Task: estimate the r2SCAN+rVV10 result for one Ti atom on unsupported 1T-PtSe$_2$ monolayer with one missing Pt atom (at the highest point of the minimum-energy path through the sheet).
Answer: out-of-plane position relative to the sheet center plane -1.16 Å, Ti Bader charge 1.58 e, Ti magnetic moment (Hirshfeld) 0.00 μB, net magnetic moment (spin) 0 μB, shortest Ti–Se distance d$_{min}$ 2.44 Å and shortest Ti–Pt distance d$_{min}$ 2.50 Å

Task: estimate the r2SCAN+rVV10 result for single Na atom on suspended single-layer 1H-WS$_2$ with one V_S in the top face (adsorbed from above) (remark: this method missed its lab check).
Answer: out-of-plane position relative to the sheet center plane 2.79 Å